Calculated properties

Task: estimate the PBE result for the (100) surface of BaNiS2 in P4/nmm (6.6 Å film).
Answer: mean distance to the nearest neighbour 2.464 Å, distance between the film's outermost nuclei 4.474 Å and shortest distance between two atoms 2.210 Å

Task: estimate the PBE result for a (110) slab of tin germanide SnGe5 in C2/m (7.9 Å film, hydrogen-capped).
Answer: surface energy relative to the bulk and H2 molecules 0.434 J/m²

Task: estimate the MACE-MPA-0 (machine-learned potential) result for Ni2GeSi in P21.
Answer: bulk modulus 156 GPa

Task: estimate the LDA (VWN) result for NbMoSe4 in P-6m2 (remark: doubtful).
Answer: density of states within about 0.4 eV of the Fermi level 0.398 states/eV per atom

Q: What does PBE0@PBE give for a (11-20) slab of barium hafnium sulfide (BaHfS3) in P3m1 (8.9 Å film)?
A: The electron affinity is 1.77 eV.

Task: estimate the HSE06@PBE result for the hafnium zirconium oxide HfZr3O8 in Pmm2.
Answer: theoretical widest gap near the Fermi level 6.143 eV and theoretical gap between filled and empty levels 6.143 eV

Task: estimate the r2SCAN result for substitutional I on the Se site (next to 3 Cd and 1 Mg) in magnesium cadmium selenide MgCdSe2 in P3m1 (1 in 18).
Answer: lattice constant a 4.316 Å, lattice constant c 7.027 Å, mean distance from the doped site to its 4 nearest neighbours 3.007 Å and change in volume per atom 2.794 %

Q: What does PBEsol give for a (001) slab of B1 indium nitride (11.6 Å film)?
A: The mean distance to the nearest neighbour is 2.305 Å, the distance between the film's outermost nuclei is 9.258 Å and the shortest distance between two atoms is 2.298 Å.

Q: What does LDA give for a (110) slab of gallium phosphide (GaP) (11.5 Å film)?
A: The surface energy is 0.98 J/m2.
Experimentally, it has a surface energy of 0.94 J/m² ((110) face, fracture energy, fracture experiments).

Q: What does PBEsol give for the (110) surface of zinc-blende MgSe in F-43m (6.3 Å film)?
A: The ionization potential is 5.96 eV.

Q: What does HSE06 give for Ge substituting for Sn in chalcopyrite CdSnAs2 in I-42d (1 in 8)?
A: The theoretical widest gap near the Fermi level is 0.216 eV and the theoretical gap between filled and empty levels is 0.216 eV.
Experiment gives undoped CdSnAs2 (chalcopyrite, I-42d) a band gap of 0.26 eV (0 K).

Q: What does HSE06@PBE give for substitutional Bi on the Ge site (site 2 of 2) in GeSi2N4 in Pm (12.5% Bi)?
A: The theoretical widest gap near the Fermi level is 1.886 eV, the theoretical gap between filled and empty levels is 1.273 eV, the net spin moment of the cell is 1 μB and the largest spin moment on one atom is 0.145 μB.

Task: estimate the PBE+D3(BJ) result for a 2D form of antimony telluride (Sb2Te3) in R-3m (3 layers).
Answer: mean distance to the nearest neighbour 3.030 Å, height between the outermost atoms 27.30 Å and mean spacing of the layers 9.973 Å

Task: estimate the PET-OMat-S (machine-learned potential) result for Sc substituting for Zr in C15 ZrV2 in Fd-3m (1 in 8).
Answer: substitution energy 0.67 eV

Task: estimate the HSEsol result for hafnium titanate (HfTiO4) in Pc.
Answer: theoretical band gap 4.56 eV
In the lab, HfTiO4 (orthorhombic, Pbcn) shows an optical gap of 3.42 eV (nanostructure, nanocrystalline sputtered film, allowed indirect transition, optical transmission).

Q: What does HSE06 give for the magnesium zinc rhodium oxide MgZnRh4O8 in F-43m (remark: doubtful: it includes the strain energy of another functional's geometry)?
A: The energy of mixing from ZnRh2O4 and MgRh2O4 in the Fd-3m structure is -0.838 meV/atom.